DFT results

1. amorphous InGaZnO₄ generated with a cooling rate of 3 K/ps, O atom (bonded to 1 In, 1 Ga and 2 Zn; 3.88 Å from the defect) at interstitial H (charge +1; as a hydroxyl; nearest metals Zn at 2.4 Å, Zn at 2.5 Å, In at 2.7 Å, Ga at 2.7 Å and Zn at 2.8 Å): HSE06 on r2SCAN geometries (remark: such values missed their lab check; a learned potential made the glass; includes a lasting rearrangement of the glass) nuclear quadrupole coupling constant C_Q of ¹⁷O 1.96 MHz